[harmonic transition-state theory on r2SCAN+rVV10//rev-vdW-DF2] reaction Ti(NH2)CpCl* → TiCp(NH)Cl* + H* on N/Ti-terminated TiN(100) (remark: the same calculation in rev-vdW-DF2 missed its lab check on barriers): log10(kf/s⁻¹) at 200 °C = 2.7, log10(kf/s⁻¹) at 300 °C = 4.5, log10(kf/s⁻¹) at 400 °C = 5.7, log10 of the reverse rate coefficient in s⁻¹ per surface site at 300 °C, for unit coverages of the reacting species = 6.2
[harmonic transition-state theory on rev-vdW-DF2] scission of SiICH3* into SiCH3* and I* on the (011) face of PtSi terminated by Si (axes b < a < c) (remark: this method missed its lab check on barriers): log10(kf/s⁻¹) at 200 °C = 11.1, log10(kf/s⁻¹) at 300 °C = 11.4, log10(kf/s⁻¹) at 400 °C = 11.5, log10 of the reverse rate coefficient in s⁻¹ per surface site at 300 °C, for unit coverages of the reacting species = 7.7
[harmonic transition-state theory on r2SCAN+rVV10//rev-vdW-DF2] elementary step CH3* + * → CH2* + H* on Mo(321) (remark: the same calculation in rev-vdW-DF2 missed its lab check on barriers): log10(kf/s⁻¹) at 200 °C = 6.0, log10(kf/s⁻¹) at 300 °C = 7.1, log10(kf/s⁻¹) at 400 °C = 8.0, log10 of the reverse rate coefficient in s⁻¹ per surface site at 300 °C, for unit coverages of the reacting species = 4.8
[harmonic transition-state theory on RPBE//rev-vdW-DF2] HCN* dissociation to CH* + N* on N/Ru(0001) with an initial coverage of 5.9 N atoms/nm², 1.02 nm² cell (remark: the barrier may be too high, as the path starts above the reactants' lowest state): log10(kf/s⁻¹) at 200 °C = 0.4, log10(kf/s⁻¹) at 300 °C = 2.5, log10(kf/s⁻¹) at 400 °C = 4.1, log10 of the reverse rate coefficient in s⁻¹ per surface site at 300 °C, for unit coverages of the reacting species = -0.1
[harmonic transition-state theory on rev-vdW-DF2] surface reaction cyclo[CCHCHCHCH](ads) → cyclo[CCCHCHCH](ads) + H(ads) on CoAl(110) with mixed Al/Co termination (remark: this method missed its lab check on barriers): log10(kf/s⁻¹) at 200 °C = 9.9, log10(kf/s⁻¹) at 300 °C = 10.5, log10(kf/s⁻¹) at 400 °C = 10.9, log10 of the reverse rate coefficient in s⁻¹ per surface site at 300 °C, for unit coverages of the reacting species = 5.1
[harmonic transition-state theory on optB88-vdW//rev-vdW-DF2] bond cleavage in C2H4* yielding CH2CH* + H* on ε-TaN(10-11) terminated by N atoms (remark: the same calculation in rev-vdW-DF2 missed its lab check on barriers): log10(kf/s⁻¹) at 200 °C = 5.8, log10(kf/s⁻¹) at 300 °C = 7.0, log10(kf/s⁻¹) at 400 °C = 7.8, log10 of the reverse rate coefficient in s⁻¹ per surface site at 300 °C, for unit coverages of the reacting species = 3.1, log10 of the fraction of gas-phase collisions with the surface that lead to reaction at 300 °C = 0.0
[harmonic transition-state theory on rev-vdW-DF2] reaction Hhfac* → hfac* + H* on Ir(111), Hhfac: hexafluoroacetylacetone (enol), hfac: hexafluoroacetylacetonate (remark: this method missed its lab check on barriers): log10(kf/s⁻¹) at 200 °C = 7.6, log10(kf/s⁻¹) at 300 °C = 8.6, log10(kf/s⁻¹) at 400 °C = 9.4, log10 of the reverse rate coefficient in s⁻¹ per surface site at 300 °C, for unit coverages of the reacting species = 7.5, log10 of the fraction of gas-phase collisions with the surface that lead to reaction at 300 °C = 0.0
[harmonic transition-state theory on r2SCAN+rVV10//rev-vdW-DF2] H atom transfer from adsorbed CH2CHCHCH to the Al-terminated θ-CuAl2(001) surface, leaving CHCHCHCH* (remark: the same calculation in rev-vdW-DF2 missed its lab check on barriers): log10(kf/s⁻¹) at 200 °C = 0.1, log10(kf/s⁻¹) at 300 °C = 2.4, log10(kf/s⁻¹) at 400 °C = 4.1, log10 of the reverse rate coefficient in s⁻¹ per surface site at 300 °C, for unit coverages of the reacting species = 7.9
[harmonic transition-state theory on optB88-vdW//rev-vdW-DF2] surface step RhF6* + Al* → RhF5* + AlF* on the (111) face of rhodium (remark: the same calculation in rev-vdW-DF2 missed its lab check on barriers; the barrier may be too low, as DFT didn't follow the whole path; a lower minimum lies just before the saddle): base-10 logarithm of the per-site forward rate constant in s⁻¹ at 200 °C and unit coverages = 11.4, base-10 logarithm of the per-site forward rate constant in s⁻¹ at 300 °C and unit coverages = 11.7, base-10 logarithm of the per-site forward rate constant in s⁻¹ at 400 °C and unit coverages = 11.8
[harmonic transition-state theory on rev-vdW-DF2] CHCHCCC(ads) → CHCHC(ads) + C2(ads) on mixed-terminated (Ni/Si) NiSi(111) (remark: this method missed its lab check on barriers; the surface itself rearranges): log10(kf/s⁻¹) at 200 °C = -4.7, log10(kf/s⁻¹) at 300 °C = -1.4, log10(kf/s⁻¹) at 400 °C = 0.8, log10 of the reverse rate coefficient in s⁻¹ per surface site at 300 °C, for unit coverages of the reacting species = -2.3
[harmonic transition-state theory on optB88-vdW//rev-vdW-DF2] reaction RhCl(PF3)2* + Si* → Rh(PF3)2* + SiCl* on Si-terminated MnP-type RhSi(011) (axes b < a < c) (remark: the same calculation in rev-vdW-DF2 missed its lab check on barriers; a lower minimum lies just before the saddle): base-10 logarithm of the per-site forward rate constant in s⁻¹ at 200 °C and unit coverages = 8.5, base-10 logarithm of the per-site forward rate constant in s⁻¹ at 300 °C and unit coverages = 9.3, base-10 logarithm of the per-site forward rate constant in s⁻¹ at 400 °C and unit coverages = 9.8
[harmonic transition-state theory on RPBE//rev-vdW-DF2] scission of AlH2I* into AlHI* and H* on γ-TiAl(110) terminated by Al (remark: a bond is so stretched that an adsorbate may be little more than its pieces): log10(kf/s⁻¹) at 200 °C = 11.7, log10(kf/s⁻¹) at 300 °C = 11.9, log10(kf/s⁻¹) at 400 °C = 12.0
[harmonic transition-state theory on rev-vdW-DF2] elementary step Al(CH3)2Cl* + * → Al(CH3)Cl* + CH3* on Al-terminated RuAl(100) (remark: this method missed its lab check on barriers): log10(kf/s⁻¹) at 200 °C = 3.9, log10(kf/s⁻¹) at 300 °C = 5.6, log10(kf/s⁻¹) at 400 °C = 6.7, log10 of the reverse rate coefficient in s⁻¹ per surface site at 300 °C, for unit coverages of the reacting species = 7.7, log10 of the fraction of gas-phase collisions with the surface that lead to reaction at 300 °C = 0.0
[harmonic transition-state theory on RPBE//rev-vdW-DF2] formation of Al(CH3)2* and CH3* from Al(CH3)3* on the Al/Ni-terminated (110) facet of NiAl already carrying 22.4 Ni adatoms per nm², 0.94 nm² cell (remark: the surface itself rearranges; the program warned about an electronic state; the layer rearranges into a higher form than its reference, and a lower one may exist; an adsorbed state may be short-lived; may be too fast, as any rise to the separated fragments isn't counted): log10(kf/s⁻¹) at 200 °C = 4.8, log10(kf/s⁻¹) at 300 °C = 6.2, log10(kf/s⁻¹) at 400 °C = 7.2
[harmonic transition-state theory on r2SCAN+rVV10//rev-vdW-DF2] elementary step CCHCHCHCHC* + * → CHCHCHC* + CHC* on Si-terminated Mo3Si(110) (remark: the same calculation in rev-vdW-DF2 missed its lab check on barriers): log10(kf/s⁻¹) at 200 °C = -1.4, log10(kf/s⁻¹) at 300 °C = 1.4, log10(kf/s⁻¹) at 400 °C = 3.3, log10 of the reverse rate coefficient in s⁻¹ per surface site at 300 °C, for unit coverages of the reacting species = 2.4
[harmonic transition-state theory on optB88-vdW//rev-vdW-DF2] surface step ScI* + H* → Sc* + HI* on Al3Sc(111) terminated by both Al and Sc (remark: the same calculation in rev-vdW-DF2 missed its lab check on barriers; no saddle, and the path may rise further): base-10 logarithm of the per-site forward rate constant in s⁻¹ at 200 °C and unit coverages = -15.1, base-10 logarithm of the per-site forward rate constant in s⁻¹ at 300 °C and unit coverages = -9.9, base-10 logarithm of the per-site forward rate constant in s⁻¹ at 400 °C and unit coverages = -6.3
[harmonic transition-state theory on RPBE//rev-vdW-DF2] elementary step CHNH* + * → HCN* + H* on W(110): log10(kf/s⁻¹) at 200 °C = 4.0, log10(kf/s⁻¹) at 300 °C = 5.6, log10(kf/s⁻¹) at 400 °C = 6.7, log10 of the reverse rate coefficient in s⁻¹ per surface site at 300 °C, for unit coverages of the reacting species = -2.2
[harmonic transition-state theory on RPBE//rev-vdW-DF2] TaBr5 + AlI3 → AlBrI3 + TaBr4 reaction with all species adsorbed on Al-terminated Al3Ta(110) (remark: further bonds break past the saddle): base-10 logarithm of the per-site forward rate constant in s⁻¹ at 200 °C and unit coverages = 0.3, base-10 logarithm of the per-site forward rate constant in s⁻¹ at 300 °C and unit coverages = 2.4, base-10 logarithm of the per-site forward rate constant in s⁻¹ at 400 °C and unit coverages = 3.9
[harmonic transition-state theory on RPBE//rev-vdW-DF2] surface step CCHCHCHCHO* + O* → CCHCHCHCO* + OH* on the (111) face of nickel: base-10 logarithm of the per-site forward rate constant in s⁻¹ at 200 °C and unit coverages = -0.8, base-10 logarithm of the per-site forward rate constant in s⁻¹ at 300 °C and unit coverages = 1.7, base-10 logarithm of the per-site forward rate constant in s⁻¹ at 400 °C and unit coverages = 3.5, log10 of the reverse rate coefficient in s⁻¹ per surface site at 300 °C, for unit coverages of the reacting species = -0.2
[harmonic transition-state theory on rev-vdW-DF2] elementary step Co(CO)3* + * → Co(CO)2* + CO* on Co(0001) (remark: this method missed its lab check on barriers; a ligand is bound by another atom than usual; the program warned about an electronic state): log10(kf/s⁻¹) at 200 °C = 11.4, log10(kf/s⁻¹) at 300 °C = 11.6, log10(kf/s⁻¹) at 400 °C = 11.7
[harmonic transition-state theory on RPBE//rev-vdW-DF2] reaction Ti(C2H5)CpCl2* + H* → TiCpCl2* + C2H6* on Al-terminated Al3Ti(110) (remark: a bond is so stretched that an adsorbate may be little more than its pieces; the barrier may be far too high, as the path may not begin at the reactant's lowest pose; the path may not begin at the reactant's pose): base-10 logarithm of the per-site forward rate constant in s⁻¹ at 200 °C and unit coverages = 5.9, base-10 logarithm of the per-site forward rate constant in s⁻¹ at 300 °C and unit coverages = 7.2, base-10 logarithm of the per-site forward rate constant in s⁻¹ at 400 °C and unit coverages = 8.0
[harmonic transition-state theory on rev-vdW-DF2] dissociation of adsorbed Si3H8 into SiH3SiHSiH3* and H* on Si-terminated C54 TiSi2(111) (remark: this method missed its lab check on barriers; it probably has a faster way to split): log10(kf/s⁻¹) at 200 °C = 12.5, log10(kf/s⁻¹) at 300 °C = 12.7, log10(kf/s⁻¹) at 400 °C = 12.9, log10 of the reverse rate coefficient in s⁻¹ per surface site at 300 °C, for unit coverages of the reacting species = 8.9, log10 of the fraction of gas-phase collisions with the surface that lead to reaction at 300 °C = 0.0
[harmonic transition-state theory on optB88-vdW//rev-vdW-DF2] reaction Si2* → 2 Si* on Si-terminated TaSi2(10-12) (remark: the same calculation in rev-vdW-DF2 missed its lab check on barriers; the surface itself rearranges; the saddle has no imaginary mode on a rigid slab): log10(kf/s⁻¹) at 200 °C = 5.1, log10(kf/s⁻¹) at 300 °C = 6.5, log10(kf/s⁻¹) at 400 °C = 7.4
[harmonic transition-state theory on optB88-vdW//rev-vdW-DF2] decomposition of adsorbed HI to H and I adatoms over Ru/Si-terminated RuSi(110) (CsCl prototype) (remark: the same calculation in rev-vdW-DF2 missed its lab check on barriers; the saddle is mainly another motion than the bond's breaking): log10(kf/s⁻¹) at 200 °C = 12.1, log10(kf/s⁻¹) at 300 °C = 12.2, log10(kf/s⁻¹) at 400 °C = 12.2, log10 of the reverse rate coefficient in s⁻¹ per surface site at 300 °C, for unit coverages of the reacting species = 1.7, log10 of the fraction of gas-phase collisions with the surface that lead to reaction at 300 °C = 0.0
[harmonic transition-state theory on optB88-vdW//rev-vdW-DF2] AlH(CH3)2F* dissociation to Al(CH3)2F* + H* on the IrAl(110) surface exposing both Al and Ir (remark: the same calculation in rev-vdW-DF2 missed its lab check on barriers; a bond is so stretched that an adsorbate may be little more than its pieces): log10(kf/s⁻¹) at 200 °C = 12.1, log10(kf/s⁻¹) at 300 °C = 12.3, log10(kf/s⁻¹) at 400 °C = 12.5
[harmonic transition-state theory on r2SCAN+rVV10//rev-vdW-DF2] reaction MoO2Cl2* + SiH3* → MoO2Cl* + SiH3Cl* on Si-terminated hexagonal MoSi2(10-11) (remark: the same calculation in rev-vdW-DF2 missed its lab check on barriers; further bonds break past the saddle): base-10 logarithm of the per-site forward rate constant in s⁻¹ at 200 °C and unit coverages = -0.8, base-10 logarithm of the per-site forward rate constant in s⁻¹ at 300 °C and unit coverages = 1.5, base-10 logarithm of the per-site forward rate constant in s⁻¹ at 400 °C and unit coverages = 3.2, log10 of the reverse rate coefficient in s⁻¹ per surface site at 300 °C, for unit coverages of the reacting species = 6.6
[harmonic transition-state theory on r2SCAN+rVV10//rev-vdW-DF2] the reaction SiH3N(C(CH3)(NCH(CH3)2))(CH(CH3)2)* → SiH2N(C(CH3)(NCH(CH3)2))(CH(CH3)2)* + H* on Si-terminated NiSi2(111) (remark: the same calculation in rev-vdW-DF2 missed its lab check on barriers): log10(kf/s⁻¹) at 200 °C = 4.1, log10(kf/s⁻¹) at 300 °C = 5.2, log10(kf/s⁻¹) at 400 °C = 6.0, log10 of the reverse rate coefficient in s⁻¹ per surface site at 300 °C, for unit coverages of the reacting species = -5.6, log10 of the fraction of gas-phase collisions with the surface that lead to reaction at 300 °C = -7.5